tetragonal Na4SnSe4 in P-421c by r2SCAN+rVV10 => volume per atom 26.3 Å^3/atom